[ωB97M-V/SMD//B3LYP-D4] the aqueous cleavage of the Ge-O bond of Ge(OH)3-OGe(OH)3 (a cluster model of GeO2) by H3PO4, 1 further explicit water, etchant at 1 mol/L, associative path (remark: this method missed its lab check): gas-phase electronic part of the Gibbs energy barrier at 25 °C = 38.1 kJ/mol, continuum solvation part of the Gibbs energy barrier at 25 °C = 10.9 kJ/mol, zero-point part of the Gibbs energy barrier at 25 °C = -9.5 kJ/mol, thermal enthalpy part of the Gibbs energy barrier at 25 °C = -0.2 kJ/mol, entropic (-TΔS) part of the Gibbs energy barrier at 25 °C = 1.0 kJ/mol
[HSE06 ΔSCF on r²SCAN geometries] a-InGaZnO (In:Ga:Zn = 10:1:1), O atom (neighbours In at 2.12 Å (which has 5 O), In at 2.12 Å (4 O), In at 2.16 Å (5 O); 2.52 Å from the defect) at an O vacancy holding one H (charge +1; as H on metal; the missing O was bonded to 4 In; nearest metals In at 2.1 Å, In at 2.1 Å, In at 2.5 Å, In at 2.9 Å and Zn at 3.7 Å) (remark: not checked against measurements; a learned potential made the glass; without the cell's charged background, about 0.2 eV higher per unit of positive charge): core-level O 1s binding-energy shift (relative to its element's mean in the defect-free film) = 0.19 eV
[harmonic transition-state theory on rev-vdW-DF2] reaction Ru(cyclo[C(CH2CH2)CHCHCHCH])(EtCp)* → Ru(EtCp)* + cyclo[C(CH2CH2)CHCHCHCH]* on Al/Ru-terminated RuAl(110) (remark: this method missed its lab check on barriers): log10 of the backward rate constant in s⁻¹ (300 °C, per site at unit coverages) = 1.7
[ωB97M-V/C-PCM//B3LYP-D4] oxidative attack of H2O2 on the Si–Si bond of Si(OH)3–SiH2F (a cluster representing silicon) in water, 3 further explicit waters, etchant at 1 mol/L, multistep oxidation (remark: this method missed its lab check; in ωB97M-V/SMD it lies below a neighboring minimum, so is no barrier from that side): Gibbs energy of the first transition state relative to the separated reactants (Si-O forms and H transfer, 25 °C) = 33.6 kJ/mol
[r²SCAN with semicore states] non-crystalline Ga-Zn oxide of metal composition Ga:Zn = 2:1, Zn atom (bonded to 4 O at 1.87 to 2.04 Å), defect-free, quenched sample 6 (remark: such values missed their lab check; a learned potential made the glass): quadrupole coupling C_Q of ⁶⁷Zn = -23.7 MHz
[r²SCAN+rVV10//rev-vdW-DF2] WO2Cl–Cl bond-breaking step WO2Cl2* → WO2Cl* + Cl* on Si-terminated t-WSi2(112) with 4.0 N(CH3)2 nm⁻² preadsorbed, 1.24 nm² cell (remark: the same calculation in rev-vdW-DF2 missed its lab check on clean surfaces' barriers; the saddle has no imaginary mode on a rigid slab; the surface itself rearranges; the layer rearranges into a higher form than its reference, and a lower one may exist): energy of the transition state less that on the clean surface, both relative to the gas = 1.38 eV
[r²SCAN] a-InGaZnO (In:Ga:Zn = 5:1:6), O atom (bonded to 2 In and 2 Zn; to 1 In and 3 Zn without the defect; 2.64 Å from the defect) at an O vacancy holding two H (charge +2; as one H on metal and a hydroxyl; the missing O was bonded to 1 In and 2 Zn; nearest metals Zn at 1.9 Å, Zn at 2.0 Å, In at 2.2 Å, Zn at 2.7 Å and Zn at 3.1 Å) (remark: such values missed their lab check; a learned potential made the glass): quadrupole coupling C_Q of ¹⁷O = 1.53 MHz, field-gradient asymmetry η = 0.89
[RPBE ΔSCF on r²SCAN+rVV10 geometries] pristine platinum (111) substrate, C atom (in CH3; bonded to 3 H, and to Pt of the surface) of reacted SiMe3(NHSiMe3) (split into C5H16NSi2 (on Pt) and CH3 (on Pt)), coverage 0.94 per nm² (remark: not checked against measurements; other products may be lower): core-level C 1s binding-energy shift (relative to C bonded to 3 H and Si in gaseous SiMe3(NHSiMe3), after adding the adsorbate-free surface's work function) = -0.72 eV
[DD-PBE0 on HSE06 geometries] 4H-SiC, Cl_C-As_Si complex, 4H polytype, charge +1, spin 1/2, on the hexagonal site of C and the hexagonal site of Si, about Cs symmetry: net spin on all the As atoms = 0.00 electrons, net spin on all the C atoms = 0.27 electrons, net spin on all the Cl atoms = 0.02 electrons, net spin on all the Si atoms = 0.71 electrons
[CCSD(T) with measured sublimation enthalpies and rev-vdW-DF2's formation energy of the solid] the reaction TiCpCl3(g) + 7/2 SiHCl3(g) + 6 H2(g) → TiSi2(s) + 3/2 SiCl2(g) + 5/2 C2H4(g) + 21/2 HCl(g): reaction enthalpy at 298 K = 10.60 eV
[HSE] HfZrO4 (Pc), Sr_Hf-La_Zr complex, polar orthorhombic phase, Hf and Zr in alternate (001) planes, charge 0, spin 1/2, about C1 symmetry, nucleus: La with 8 O at 2.20 to 2.91 Å, part of the defect, 4.7 Å from the atom with the most spin (remark: the defect's images may have set the spin's place): net spin on the atom (in its Voronoi cell) = 0.007 electrons, net s spin on the atom (in its PAW sphere) = 0.001 electrons, net p spin on the atom (in its PAW sphere) = 0.005 electrons, net f spin on the atom (in its PAW sphere) = 0.001 electrons
[r²SCAN] non-crystalline Ga-Zn oxide of metal composition Ga:Zn = 1:1, Ga atom (neighbours O at 1.82, 1.84 and 1.87 Å; nearest metal Ga at 2.54 Å; 1.95 Å from the defect) with the most spin in its sphere at an O vacancy holding one H (charge 0; as H on metal; the missing O was bonded to 3 Ga; nearest metals Ga at 1.6 Å, Ga at 2.0 Å, Ga at 2.1 Å, Zn at 3.2 Å and Zn at 3.3 Å) (remark: not checked against measurements; a learned potential made the glass; it may ionize in a larger cell; this method's Ga and In couplings were 30 to 70% too small in two measured radicals; the isotropic part lacks core polarization; this form is never the stable one in HSE06): isotropic ⁶⁹Ga hyperfine coupling = 1661 MHz, principal ⁶⁹Ga hyperfine value (smallest in size) = 1595 MHz, principal ⁶⁹Ga hyperfine value (middle in size) = 1597 MHz, principal ⁶⁹Ga hyperfine value (largest in size) = 1791 MHz
[GGA-PBEsol] pristine Ru(0001) slab, band of the skeletal bend at W bonded to five F and three Ru (mixed with the Ru-F stretch of F bonded to Ru and W; the lower in wavenumber of 2 such; one mode per cell) at the reacting site after the step WF6 → WF5* + F*, 1.0 nm² cell (remark: not checked against measurements; the product may have lower forms): infrared intensity (per cell, field normal to the surface) = 10 km/mol
[r²SCAN+rVV10] InGaZnO4 (amorphous), reaction Ga-O + NH3 → Ga-NH2 + H-O of one molecule with one Ga-O bond, at one 1.85 Å bond picked for a low product, with the attacked Ga bonded to 5 O, and the leaving O to 1 Ga and 2 In at angles of 97° and 150° to the bond, with the molecule beside it, before it reacts (remark: a learned potential made the glass; other bonds change too): Bader charge of the attacked Ga = 1.92 e, Bader charge of the leaving O = -1.31 e, Bader charge of the molecule's N = -1.32 e, Bader charge of the transferred H = 0.42 e
[DD-r²SCAN] HfO2 (Pca21), Mg on Hf's site, net spin 0 μB at charge 0 and 1 μB at charge -1 (remark: one charge is never the lowest (negative U); the carrier changes its orbital on the way; one vibration describes it poorly; from an extrapolated curve; such barriers missed their lab check, and real ones can be far lower): classical capture barrier from the configuration-coordinate curves (electron capture at charge 0) = 0.01 eV, Marcus capture barrier (electron capture at charge 0) = 0.11 eV, Marcus capture barrier (hole capture at charge -1) = 0.24 eV
[ωB97M-V/SMD//B3LYP-D4 with 12 explicit outer waters] aqueous deprotonation reaction [Sc(C4H4O6)(H2O)4]⁺ → [Sc(C4H3O6)(H2O)4] + H⁺, ligand, in any protonation state: L-tartrate (remark: this method missed its lab check; the method's mean absolute error on like measurements is 1.6 log units): pKa at 25 °C = 3.7, standard Gibbs energy of reaction at 25 °C = 21.0 kJ/mol
[PBE0-D3(BJ)/SMD//B3LYP-D4] aqueous Ga-N scission with HF2⁻ as the etching species (Ga(OH)2(H2O)-NHGa(OH)2(H2O) cluster for GaN), 3 further explicit waters, etchant at 1 mol/L, a path on which the metal first binds the new group (remark: this method missed its lab check; includes the metal's uptake of water; the metal may hold too few waters; forms with a further bridge, which can be much lower, were left out): Gibbs energy of the first intermediate relative to the separated reactants (with the bond whole and a new group other than water on the metal, 25 °C) = -26.9 kJ/mol, Gibbs energy of the second transition state relative to the separated reactants (Ga-F forms and 2 H transfers, 25 °C) = -14.3 kJ/mol, Gibbs energy of the third transition state relative to the separated reactants (Ga-N breaks, 25 °C) = 18.7 kJ/mol
[TASK] near-interfacial V_O in an amorphous La2O3/SiO2 bilayer, both layers amorphous, 2.4 Å into the amorphous La2O3 from interface 1 (remark: one site in one model; the glass itself may hold the carrier; a broken-symmetry spin state; the same calculation in HSE06 missed its lab check): transition level above valence band of amorphous La2O3 (-1/-2) = 4.31 eV
[transition-state theory on ωB97M-V//r²SCAN+rVV10] amorphous GaF3, ligand transfer F* + SiCl2(CH3)2 → Cl* + SiFCl(CH3)2, which hands Cl to a top Ga atom (originally bonded to 5 F), 1.39 nm² cell (remark: r2SCAN+rVV10 missed its lab check on barriers; one site of one small amorphous model): log10 of the rate of crossing the barrier in s⁻¹ (from the gas at 1 Torr, per free site, 150 °C) = 3.0, log10 of the rate of crossing the barrier in s⁻¹ (from the gas at 1 Torr, per free site, 250 °C) = 2.5, log10 of the rate of crossing the barrier in s⁻¹ (from the gas at 1 Torr, per free site, 350 °C) = 2.1, log10 of the rate constant of crossing the barrier in s⁻¹ (from the adsorbed state, 150 °C) = 8.8, log10 of the rate constant of crossing the barrier in s⁻¹ (from the adsorbed state, 250 °C) = 9.4, log10 of the rate constant of crossing the barrier in s⁻¹ (from the adsorbed state, 350 °C) = 9.9
[HSE06 on r²SCAN+rVV10 geometries] monoclinic (P21/c) HfO2 with Tm on 12.5% of the cation sites and compensating vacancies on 3.12% of the O sites, stress-free, one quasi-random Hf28Tm4O62 cell (remark: not checked against measurements; 4f levels left out): calculated band gap (counting any defect levels) = 5.25 eV
[LAK on r²SCAN geometries] a-InGaZnO (In:Ga:Zn = 2:1:3), In atom (bonded to 6 O; 3.15 Å from the defect) (the higher in coupling of 2 such) at interstitial H (charge -1; as a hydroxyl; nearest metals Zn at 2.5 Å, In at 2.7 Å, Zn at 2.7 Å, Zn at 2.8 Å and In at 3.1 Å) (remark: such values missed their lab check, which had only other elements; a learned potential made the glass; metals trap two of the electrons, and in HSE06 such forms are almost never as stable as charge +1; includes a lasting rearrangement of the glass): quadrupole coupling C_Q of ¹¹⁵In = 149 MHz
[r²SCAN on HSE06 geometries] hexagonal La2O3, V_La-Ge_La complex, charge -1, spin 1/2, about C1 symmetry, nucleus: O with 1 Ge at 1.76 Å and 3 La at 2.56 to 2.95 Å, 2.66 Å from the atom with the most spin (remark: this charge is never the stable one; in a test radical the isotropic part was over 25% off the all-electron value): isotropic ¹⁷O hyperfine coupling a = -22.5 MHz, axial ¹⁷O hyperfine coupling b (A∥ = a + 2b) = -17.5 MHz
[HSE06 (partly with r²SCAN force constants) + T-matrix and Boltzmann transport] diamond cubic Si (Fd-3m), Br on Si's site, charge +2, 1 unpaired electron, no free-carrier scattering, 1e20 defects/cm³ (remark: the same calculation in r2SCAN missed its lab check on dopants that give free carriers; leaves out scattering by the defect's spin or reorientation; from a small supercell, whose images affect the defect strongly; rough, as an atom is too loosely held to be harmonic): mean phonon-defect scattering rate (1 THz) = 1.1 ns⁻¹, mean phonon-defect scattering rate (1.5 THz) = 27 ns⁻¹, mean phonon-defect scattering rate (2 THz) = 78 ns⁻¹, mean phonon-defect scattering rate (3 THz) = 140 ns⁻¹, mean phonon-defect scattering rate (4 THz) = 160 ns⁻¹, mean phonon-defect scattering rate (6 THz) = 100 ns⁻¹
[ωB97M-V/SMD//B3LYP-D4 with no outer waters and a literature proton hydration energy] the aqueous equilibrium [Ce(C2H5NO2)(OH)(H2O)5]³⁺ ⇌ [CeO(C2H5NO2)(H2O)5]²⁺ + H⁺, ligand, in any protonation state: glycinate (remark: this method missed its lab check; the method's mean absolute error on like measurements is 4.1 log units): pKa at 25 °C = -2.5, standard Gibbs energy of reaction at 25 °C = -14.1 kJ/mol